Q: What does GGA-PBEsol give for a neutral Fe vacancy (site 2 of 3) in Fe4Co3NiB4 (Amm2) (36-atom cell)?
A: The density of states within about 0.4 eV of the Fermi energy is 0.929 states/eV per atom, the DOS spin polarization near EF is -29.28 %, the net spin magnetic moment per cell is 26.25 μ_B and the largest local magnetic moment (spin contribution) is 2.088 μ_B.

Task: estimate the r²SCAN result for Al substituting for Zr in Zr2Si (I4/mcm) (1 in 16).
Answer: density of states within about 0.4 eV of the Fermi energy 0.564 states/eV per atom

Q: What does r²SCAN give for a vanadium dopant on a titanium site in ZrTiPd2Cu2Al2 (P-4m2) (1 of 4 replaced)?
A: The density of states within about 0.4 eV of the Fermi energy is 0.400 states/eV per atom.

Q: What does BEEF-vdW give for Va_{O}^0 (next to 2 Nb) in LiBa3Nb2O9 (P-3m1) (simulation box of 45 atoms)?
A: The density of states within about 0.4 eV of the Fermi energy is 0.504 states/eV per atom.

Q: What does r²SCAN+D3(BJ) give for Va_{O}^0 (site 3 of 3) in LaBiRu2O6 (Imm2) (simulation box of 30 atoms)?
A: The density of states within about 0.4 eV of the Fermi energy is 0.333 states/eV per atom, the DOS spin polarization near EF is -71.17 %, the net spin magnetic moment per cell is 5.998 μ_B and the largest local magnetic moment (spin contribution) is 0.909 μ_B.

Q: What does HSE give for Ti_{Mn} in MnAl (Pm-3m) (1 of 16 replaced)?
A: The density of states within about 0.4 eV of the Fermi energy is 0.327 states/eV per atom, the DOS spin polarization near EF is -39.53 % and the largest local magnetic moment (spin contribution) is 3.967 μ_B.

Task: estimate the r²SCAN+SOC result for Nb3MoS7Se (R3m).
Answer: density of states within about 0.4 eV of the Fermi energy 0.541 states/eV per atom

Task: estimate the GGA-PBEsol result for Va_{Fe}^0 (next to 6 Fe and 2 Rh) in Fe7Rh (Im-3m) (simulation box of 32 atoms).
Answer: density of states within about 0.4 eV of the Fermi energy 0.970 states/eV per atom, DOS spin polarization near EF 9.56 %, net spin magnetic moment per cell 68.86 μ_B and largest local magnetic moment (spin contribution) 2.553 μ_B